Within r²SCAN+rVV10, the band of the N-C stretch of CH2 bonded to C and N (mixed with the rock of CH3 bonded to N; rock of CH3 bonded to C; the 2nd highest in wavenumber of 3 such; 2 modes per cell) at the reacting site after the step Hf(NEtMe)4 → Hf(NEtMe)3* + NEtMe* on bare (0001) facet of β-phase Si3N4 (lateral cell size 1.5 nm²) (remark: such values missed their lab check in r2SCAN+rVV10; the product may have lower forms) is found to have an ω_harm (lowest mode of the band) of 878 cm⁻¹ and a max. harmonic freq. in the band of 883 cm⁻¹.
Within RPA+rSE@PBEsol//r²SCAN+rVV10, H2O adsorption on Ge(100)-2×1 with a single Cl on each atom of every dimer (associative (non-dissociative) adsorption at 0.78 nm⁻²) (remark: not checked against measurements) is found to have an adsorption energy, defined as E(adsorbate/surface) − E(surface) − E(free adsorbate) of -0.60 eV.
Within CCSD(T)//ωB97X-D3(BJ), the electron-induced ion-pair dissociation of gaseous TiH3(SH) into SH⁻ and rearranged TiH3⁺ (remark: not checked against measurements) is found to have a 0 K thermochemical limit for the reaction of 8.35 eV.
the displacement of H2O from neutral [PbF2(H2O)] by F⁻ in water to give the [PbF3]⁻ anion was studied in r²SCAN-D4/SMD//B3LYP-D4 with no outer waters (remark: the same calculation in ωB97M-V/SMD missed its lab check; the method's mean absolute error on like measurements is 8.8 log units), where its log K for binding at 25 °C equals 13.0.
Within r²SCAN+rVV10, SiH3Cl adsorbed on Ir(111)-(2×2)-O with 0.25 ML O in fcc hollows (associative (non-dissociative) adsorption at 0.98 nm⁻²) (remark: not checked against measurements; at best metastable, as a reacted form is lower in r2SCAN+rVV10) is found to have an adsorption energy, defined as E(adsorbate/surface) − E(surface) − E(free adsorbate) of -0.73 eV.
Within r²SCAN, the 16 O atoms (those within 4 Å of the defect) at an O vacancy holding one H (charge -1; as H on metal; the missing O was bonded to 2 Ga and 1 Zn; nearest metals Zn at 1.5 Å, Ga at 1.7 Å, Ga at 2.1 Å, In at 3.3 Å and In at 3.8 Å) in amorphous InGaZnO4 of low density (5.24 g/cm³) (remark: not checked against measurements; a learned potential made the glass; metals trap two of the electrons, and in HSE06 such forms are almost never as stable as charge +1; without the cell's charged background, about 0.2 eV higher per unit of positive charge) is found to have a mean initial-state ΔE_B(O 1s) relative to the same atoms with no defect of -0.20 eV.
Within LDA, wurtzite-type AlN with zinc substituted on 8.33% and titanium on 8.33% of the cation sites (zero external stress, single Al40Zn4Ti4N48 SQS cell, concerted ferroelectric switching via layered hexagonal geometry) (remark: the same calculation in r2SCAN+rVV10 missed its lab check; real films switch at far lower fields) is found to have a forward-switching intrinsic E_c, from the steepest gradient of the energy–polarization path of 21.0 MV/cm and an intrinsic coercive field for backward switching, from the steepest slope of the energy path of 20.0 MV/cm.
Mg_Cu in the outermost atomic layer of Cu(100) was studied in RPBE on rescaled rev-vdW-DF2 geometries (remark: the same calculation in rev-vdW-DF2 missed its lab check on pure metals), where its reaction energy ΔE for host + Mg(s) → Mg-substituted host + Cu(s) equals -0.56 eV and its solute segregation energy (zero at the corresponding site 5.4 Å deep, negative where this site is more stable) equals -0.43 eV.
gaseous YCl2(OEt) (name: dichloro(ethoxo)yttrium) was studied in ωB97M-V//ωB97X-D3(BJ), where its ΔE for cation relaxation from the neutral equilibrium structure equals -0.76 eV and its E(anion, optimized) − E(anion, neutral geometry) equals -0.15 eV.
C on As's site next to interstitial H in cubic BAs [F-43m] (in its lowest form at each charge) was studied in r²SCAN (remark: not checked against measurements), where its lowest eigenvalue of the elastic dipole tensor in charge state 0 (positive for lattice expansion) equals -11.8 eV, its intermediate principal elastic dipole component, charge 0 (sign convention: positive = expansive) equals -11.8 eV and its largest eigenvalue of the defect force-dipole tensor at charge 0 (positive when the defect expands the lattice) equals 1.1 eV.
the gas-phase ion-pair formation e⁻ + SnF4 → SnF3⁺ + F⁻ + e⁻ was studied in B2GP-PLYP-D3(BJ)//ωB97X-D3(BJ) (remark: not checked against measurements), where its 0 K thermochemical limit for the reaction equals 11.31 eV.
Within r²SCAN + Landauer transport, the (42-61) twin boundary in WC-type WC (remark: this method missed its lab check on pure metals' clean boundaries; a lower structure may exist) is found to have an areal resistance of 8.87 fΩ m², a mean electron reflection probability of 70.6 % and a conductance per area from the Landauer formula of 0.07963 ×10¹⁵ S/m².